Calculated properties

Calculations on AlBAs2 in #160 (-1% uniaxial strain along [1-100]) with CHGNet 0.3.0 (machine-learned potential) yield a minimum optical phonon frequency ω_min at the Γ point (imaginary modes negative) of 57.72 cm-1.
With rVV10, we obtain for ZnN2F2 in C2/m a minimum optical phonon frequency ω_min at the Γ point (imaginary modes negative) of 58.07 cm-1.
With r2SCAN, we obtain for PbSnTeSe in #11 (+3.6% shear strain between [100] and [010]) a minimum optical phonon frequency ω_min at the Γ point (imaginary modes negative) of -41.51 cm-1.
Calculations on CaGeTe2 in #166 (at 3 GPa) with PBEsol yield a minimum optical phonon frequency ω_min at the Γ point (imaginary modes negative) of 94.28 cm-1, a direction-averaged optical dielectric constant of 14.25 and an orientationally averaged refractive index in the long-wavelength limit of 3.775.